DFT results

Hf2Se (P4/nmm), (001) surface by r2SCAN+rVV10 => surface energy γ 0.43 J m⁻²
Sb1 V2 (001) surface (I4/mmm) by DFT (r2SCAN) => surface energy γ 0.60 J m⁻²
O3 Pb1 Ti1 (102) surface (Amm2) by r2SCAN+rVV10 => surface energy γ 1.21 J m⁻²
Gd2 O2 Te1 (001) surface (I4/mmm) by DFT (r2SCAN) (remark: may be polar) => surface energy γ 1.61 J m⁻²
ordered Mg$_{0.5}$Zn$_{0.5}$S (210) surface (Pna2$_{1}$) by r2SCAN+rVV10 => surface energy γ 0.67 J m⁻²
Nb2 O6 Sr1 (011) surface (P2$_{1}$/c) by DFT (r2SCAN) => surface energy γ 0.97 J m⁻²
B4 O12 Sn1 Sr2 Zr1 (10$\bar{1}$4) surface (R$\bar{3}$) by DFT (r2SCAN) => surface energy γ 0.79 J m⁻²
Ir4Al13 (C2/m), (310) surface by DFT (r2SCAN) => surface energy γ 1.36 J m⁻²
Ag3 Mg9 Sr1 (001) surface (C2/m) by DFT (r2SCAN) => surface energy γ 0.86 J m⁻²
TbCoC (P42/mmc), (102) surface by DFT (r2SCAN) => surface energy γ 1.93 J m⁻²
Ba3 Bi2 O8 (11$\bar{2}$0) surface (R$\bar{3}$m) by DFT (r2SCAN) => surface energy γ 0.55 J m⁻²
C14 ZrOs$_{2}$ (11$\bar{2}$0) surface by DFT (r2SCAN) => surface energy γ 2.78 J m⁻²